{"compound": "beta-silicon carbide", "system": "vanadium substitutional on carbon, charge +3, V relaxed off the site, like an interstitial beside a vacancy, no free-carrier scattering", "method": "r²SCAN + T-matrix and Boltzmann transport", "remark": "this method missed its lab check on dopants that give free carriers; the defect's scattering is probably a little low; may not be converged in the phonon mesh", "κ_lat(300 K) at a defect concentration of 1×10¹⁷ cm⁻³ [W m-1 K-1]": 502, "κ_lat(300 K) at a defect concentration of 1×10¹⁸ cm⁻³ [W m-1 K-1]": 478, "lattice heat conductivity for 1 × 10¹⁹ defects per cubic centimeter at 300 K [W m-1 K-1]": 358, "κ_ph (T = 300 K, N_def = 1 × 10²⁰ cm⁻³) [W m-1 K-1]": 177}
{"compound": "ZnInGaO4", "space_group": "R3m", "system": "N on O's site, ordered model, (3 Ga + 1 Zn)-coordinated O site, charge -1, no free-carrier scattering, 1e20 defects/cm³, averaged over directions", "method": "r²SCAN + T-matrix and Boltzmann transport", "remark": "this method missed its lab check on dopants that give free carriers; the defect's scattering is probably a little low; the real, disordered material conducts heat much less well", "lattice thermal conductivity at 300 K with a boundary scattering length of 20 nm [W m-1 K-1]": 5.58, "lattice thermal conductivity at 300 K with a boundary scattering length of 100 nm [W m-1 K-1]": 10.0, "lattice thermal conductivity at 300 K with a boundary scattering length of 1000 nm [W m-1 K-1]": 17.0}
{"compound": "w-aluminum nitride", "system": "magnesium substitutional on aluminum (Mg_Al), charge -1, no free-carrier scattering, averaged over directions", "method": "r²SCAN + T-matrix and Boltzmann transport", "remark": "this method missed its lab check on dopants that give free carriers; the defect's scattering is probably a little low", "κ_lat(300 K) at a defect concentration of 1×10¹⁷ cm⁻³ [W m-1 K-1]": 344, "κ_lat(300 K) at a defect concentration of 1×10¹⁸ cm⁻³ [W m-1 K-1]": 343, "lattice heat conductivity for 1 × 10¹⁹ defects per cubic centimeter at 300 K [W m-1 K-1]": 335, "κ_ph (T = 300 K, N_def = 1 × 10²⁰ cm⁻³) [W m-1 K-1]": 278, "κ_L at 300 K with 1 × 10²¹ defects/cm³ [W m-1 K-1]": 150}
{"compound": "diamond cubic silicon", "space_group": "Fd-3m, no. 227", "system": "palladium substitutional (Pd_Si), neutral", "method": "r²SCAN + T-matrix and Boltzmann transport", "remark": "this method missed its lab check; rough, as its electronic state depends on the k-points; rough, as an atom is too loosely held to be harmonic", "κ_lat(300 K) at a defect concentration of 1×10¹⁷ cm⁻³ [W m-1 K-1]": 157, "κ_lat(300 K) at a defect concentration of 1×10¹⁸ cm⁻³ [W m-1 K-1]": 135, "lattice heat conductivity for 1 × 10¹⁹ defects per cubic centimeter at 300 K [W m-1 K-1]": 87.7, "κ_ph (T = 300 K, N_def = 1 × 10²⁰ cm⁻³) [W m-1 K-1]": 31.0, "κ_L at 300 K with 1 × 10²¹ defects/cm³ [W m-1 K-1]": 6.12}
{"compound": "monoclinic gallium(III) oxide", "system": "vacancy on O's site, threefold (two octahedral Ga neighbors) O site, neutral, 1e20 defects/cm³, averaged over directions", "method": "r²SCAN + T-matrix and Boltzmann transport", "remark": "this method missed its lab check; a lower structure may have been missed; this charge state may not be the stable one", "lattice thermal conductivity at 300 K with a boundary scattering length of 20 nm [W m-1 K-1]": 5.53, "lattice thermal conductivity at 300 K with a boundary scattering length of 100 nm [W m-1 K-1]": 8.57, "lattice thermal conductivity at 300 K with a boundary scattering length of 1000 nm [W m-1 K-1]": 12.3}
{"compound": "alpha-gallium nitride", "system": "silicon substitutional on gallium (Si_Ga), charge +1, no free-carrier scattering, 1e20 defects/cm³, averaged over directions", "method": "r²SCAN + T-matrix and Boltzmann transport", "remark": "this method missed its lab check on dopants that give free carriers; the defect's scattering is probably a little low", "lattice thermal conductivity at 300 K with a boundary scattering length of 20 nm [W m-1 K-1]": 17.6, "lattice thermal conductivity at 300 K with a boundary scattering length of 100 nm [W m-1 K-1]": 42.2, "lattice thermal conductivity at 300 K with a boundary scattering length of 1000 nm [W m-1 K-1]": 90.4}
{"compound": "boron nitride (BN)", "space_group": "F-43m, no. 216", "system": "arsenic substitutional on nitrogen (As_N), neutral, 1e20 defects/cm³", "method": "PBEsol (partly with r²SCAN force constants) + T-matrix and Boltzmann transport", "remark": "the same calculation in r2SCAN missed its lab check", "phonon thermal conductivity at 300 K with the defect's mass mismatch but unchanged force constants [W m-1 K-1]": 357, "lattice thermal conductivity at 300 K with defect scattering from force-constant changes only [W m-1 K-1]": 658}
{"compound": "C", "space_group": "Fd-3m", "system": "interstitial N, charge -1, no free-carrier scattering, 1e20 defects/cm³", "method": "HSE06 (partly with r²SCAN force constants) + T-matrix and Boltzmann transport", "remark": "the same calculation in r2SCAN missed its lab check on dopants that give free carriers; from a small supercell, whose images affect the defect strongly", "lattice thermal conductivity at 300 K with a boundary scattering length of 20 nm [W m-1 K-1]": 66.2, "lattice thermal conductivity at 300 K with a boundary scattering length of 100 nm [W m-1 K-1]": 192, "lattice thermal conductivity at 300 K with a boundary scattering length of 1000 nm [W m-1 K-1]": 443}
{"compound": "rock-salt magnesium oxide", "system": "niobium substitutional on magnesium (Nb_Mg), charge +3, no free-carrier scattering, 1e20 defects/cm³", "method": "PBEsol (partly with r²SCAN force constants) + T-matrix and Boltzmann transport", "remark": "the same calculation in r2SCAN missed its lab check on dopants that give free carriers; the defect's scattering is probably a little low", "lattice thermal conductivity at 300 K with a boundary scattering length of 20 nm [W m-1 K-1]": 14.9, "lattice thermal conductivity at 300 K with a boundary scattering length of 100 nm [W m-1 K-1]": 22.0, "lattice thermal conductivity at 300 K with a boundary scattering length of 1000 nm [W m-1 K-1]": 28.9}
{"compound": "corundum (aluminum oxide)", "system": "nitrogen substitutional on oxygen (N_O), charge -1, no free-carrier scattering, 1e20 defects/cm³", "method": "r²SCAN + T-matrix and Boltzmann transport", "remark": "this method missed its lab check on dopants that give free carriers; the defect's scattering is probably a little low", "κ_L (⊥ c, 300 K) [W m-1 K-1]": 37.5, "κ_ph(300 K) along c [W m-1 K-1]": 39.2}